According to DFT-PBEsol, a 2-atom Sb cluster adsorbed on H-passivated Si(100)-2×1, one H bonded to every dimer atom (lowest-energy geometry found, no chemical reaction with the support) (remark: the same calculation in r2SCAN+rVV10 missed its lab check; rests on an intact structure that is metastable against reacting with the surface) has a binding energy per atom relative to isolated adatoms (positive = bound) of 1.00 eV, an E_(N−1) + E1 − EN (adsorbed clusters and isolated adatom) of 2.01 eV and a binding energy per atom relative to free atoms (positive = bound) of 1.86 eV.
According to DFT-PBEsol, a 3-atom Pd cluster on the bare RuO2(110) surface (lowest-energy geometry found, no chemical reaction with the support) (remark: the same calculation in r2SCAN+rVV10 missed its lab check; the slab's magnetism may be an artefact) has a binding energy per atom relative to isolated adatoms (positive = bound) of 0.59 eV, an E_(N−1) + E1 − EN (adsorbed clusters and isolated adatom) of 1.05 eV, an energy per metal atom referenced to the bulk phase of the metal of 1.36 eV and a binding energy per atom relative to free atoms (positive = bound) of 3.09 eV.
At the rev-vdW-DF2 level, a 3-atom niobium cluster supported on monolayer SnS2 in the 1T phase (lowest-energy configuration found, surface reaction allowed) (remark: the same calculation in r2SCAN+rVV10 missed its lab check; it reacts with the surface, and a lower structure may well be missing) shows a binding energy per atom relative to isolated adatoms (positive = bound) of 1.35 eV and an energy per metal atom referenced to the bulk phase of the metal of -0.73 eV.
According to rev-vdW-DF2, a 5-atom Mn cluster on the bare GaAs(110) surface (lowest-energy geometry found, no chemical reaction with the support) (remark: the same calculation in r2SCAN+rVV10 missed its lab check; a larger cell may hold a lower, longer shape; the flat form isn't level) has a binding energy per atom relative to isolated adatoms (positive = bound) of 0.29 eV and a binding energy per atom relative to free atoms (positive = bound) of 2.44 eV.
At the HSE06+D3(BJ)//r²SCAN+rVV10 level, a 6-atom Ni cluster on hydroxylated monoclinic HfO2(-111), with 2.3 terminal OH and 2.3 bridging OH per nm² (lowest form found, unreacted with the surface) (remark: the same calculation in r2SCAN+rVV10 missed its lab check) shows a binding energy per atom relative to isolated adatoms (positive = bound) of 0.53 eV, a binding energy per atom relative to free atoms (positive = bound) of 2.54 eV and an energy required to break up into separate 4- and 2-atom clusters on the surface of 0.17 eV.
According to DFT-PBEsol, a cluster of 2 Mg atoms on the clean Ta termination of θ-TaN(0001) (lowest-energy geometry found, no chemical reaction with the support) (remark: the same calculation in r2SCAN+rVV10 missed its lab check) has a binding energy per atom relative to isolated adatoms (positive = bound) of -0.07 eV, an E_(N−1) + E1 − EN (adsorbed clusters and isolated adatom) of -0.14 eV, an energy per metal atom referenced to the bulk phase of the metal of -0.63 eV and a binding energy per atom relative to free atoms (positive = bound) of 2.34 eV.
According to r²SCAN+rVV10, monolayer MoS2 with an adsorbed Ti_2 cluster (lowest-energy geometry found, no chemical reaction with the support) (remark: this method missed its lab check; the intact adatom is only metastable; rests on an intact structure that is metastable against reacting with the surface) has a binding energy per atom relative to isolated adatoms (positive = bound) of 0.46 eV and an E_(N−1) + E1 − EN (adsorbed clusters and isolated adatom) of 0.93 eV.
According to rev-vdW-DF2, Mn_2/SiO2(101) (α-cristobalite, 2.4 OSiMe3 nm⁻², 2.4 OH nm⁻²) (lowest-energy geometry found, no chemical reaction with the support) (remark: the same calculation in r2SCAN+rVV10 missed its lab check; an atom lies within the surface; may include a change of the surface itself; rests on an intact structure that is metastable against reacting with the surface) has a binding energy per atom relative to isolated adatoms (positive = bound) of 0.31 eV and an E_(N−1) + E1 − EN (adsorbed clusters and isolated adatom) of 0.63 eV.
At the r²SCAN+rVV10 level, a 2-atom Ru cluster on 4H-SiC(0001), with one H on each top Si atom (lowest form found, including any reaction with the surface) (remark: this method missed its lab check; it reacts with the surface, and a lower structure may well be missing) shows a binding energy per atom relative to isolated adatoms (positive = bound) of 0.56 eV.
At the r²SCAN+rVV10 level, adsorbed Fe cluster of size n = 3 on Rh(111) (lowest-energy geometry found, no chemical reaction with the support) (remark: this method missed its lab check; the slab's magnetism may be an artefact) shows a binding energy per atom relative to isolated adatoms (positive = bound) of 0.17 eV, an E_(N−1) + E1 − EN (adsorbed clusters and isolated adatom) of 0.37 eV, an energy per metal atom referenced to the bulk phase of the metal of 0.44 eV and a binding energy per atom relative to free atoms (positive = bound) of 4.44 eV.
According to RPBE, a 3-atom Nb cluster on TiN(111) terminated by a complete F layer at the positions of the next N layer (lowest-energy configuration found, surface reaction allowed) (remark: the same calculation in r2SCAN+rVV10 missed its lab check; it reacts with the surface, and a lower structure may well be missing; an idealized termination) has a binding energy per atom relative to isolated adatoms (positive = bound) of 1.86 eV, an energy per metal atom referenced to the bulk phase of the metal of 1.95 eV and a binding energy per atom relative to free atoms (positive = bound) of 4.43 eV.
According to DFT-PBEsol, a 3-atom Ti cluster on the bare GaN(10-10) surface (lowest-energy geometry found, no chemical reaction with the support) (remark: the same calculation in r2SCAN+rVV10 missed its lab check; the intact adatom is only metastable; rests on an intact structure that is metastable against reacting with the surface) has a binding energy per atom relative to isolated adatoms (positive = bound) of 0.16 eV.
According to r²SCAN+rVV10, a 5-atom Mn cluster on the bare NiAl(110) surface (lowest-energy geometry found, no chemical reaction with the support) (remark: this method missed its lab check) has a binding energy per atom relative to isolated adatoms (positive = bound) of 0.15 eV, an E_(N−1) + E1 − EN (adsorbed clusters and isolated adatom) of 0.43 eV, a binding energy per atom relative to free atoms (positive = bound) of 3.06 eV and an energy required to break up into separate 3- and 2-atom clusters on the surface of 0.53 eV.
According to r²SCAN+rVV10, Ag_n (n = 5) on bare rutile-phase TiO2(110) (lowest-energy geometry found, no chemical reaction with the support) (remark: this method missed its lab check; depends on the slab's thickness) has a binding energy per atom relative to isolated adatoms (positive = bound) of 1.07 eV, an E_(N−1) + E1 − EN (adsorbed clusters and isolated adatom) of 1.74 eV, an energy per metal atom referenced to the bulk phase of the metal of 1.03 eV, a binding energy per atom relative to free atoms (positive = bound) of 2.15 eV and an energy required to break up into separate 3- and 2-atom clusters on the surface of 1.13 eV.
At the RPBE level, a 6-atom Ag cluster on W(110), with half a layer of O in threefold hollows (2×1) (lowest form found, unreacted with the surface) (remark: the same calculation in r2SCAN+rVV10 missed its lab check; a larger cell may hold a lower, longer shape; a cluster changed between flat and heaped in this method; the flat form isn't level) shows a binding energy per atom relative to isolated adatoms (positive = bound) of 0.01 eV, an E_(N−1) + E1 − EN (adsorbed clusters and isolated adatom) of -0.14 eV, an energy per metal atom referenced to the bulk phase of the metal of 0.39 eV, a binding energy per atom relative to free atoms (positive = bound) of 1.63 eV, an energy required to break up into separate 4- and 2-atom clusters on the surface of -0.21 eV and an energy required to break up into separate 3- and 3-atom clusters on the surface of -0.46 eV.
According to DFT-PBEsol, monolayer WSe2 with an adsorbed Nb_4 cluster (lowest-energy geometry found, no chemical reaction with the support) (remark: the same calculation in r2SCAN+rVV10 missed its lab check; the intact adatom is only metastable) has a binding energy per atom relative to isolated adatoms (positive = bound) of 2.48 eV and an E_(N−1) + E1 − EN (adsorbed clusters and isolated adatom) of 3.39 eV.